{"compound": "Cr₃V₃Ge₂", "space_group": "R32", "method": "r²SCAN", "remark": "the magnetic order is undecided", "highest magnetic moment on any atom [μB]": 0.83, "magnetic polarization J [T]": 0.07, "abs((N_↑ − N_↓)/(N_↑ + N_↓)) at E_F [%]": 31}
{"compound": "La27Ir17Au", "space_group": "P1", "method": "r²SCAN", "remark": "the magnetic order is undecided", "highest magnetic moment on any atom [μB]": 0.03, "magnetic polarization J [T]": 0.02, "abs((N_↑ − N_↓)/(N_↑ + N_↓)) at E_F [%]": 10}
{"compound": "Al₃Fe₄", "space_group": "P1", "method": "r²SCAN", "remark": "the magnetic order is undecided", "highest magnetic moment on any atom [μB]": 2.80, "magnetic polarization J [T]": 0.00, "abs((N_↑ − N_↓)/(N_↑ + N_↓)) at E_F [%]": 0.00}
{"compound": "Cr₂MnLi₃O₆", "space_group": "P1̄", "method": "r²SCAN", "highest magnetic moment on any atom [μB]": 3.22, "magnetic polarization J [T]": 0.00, "lowest energy among non-FM spin configurations, referenced to FM [meV per magnetic atom]": -65}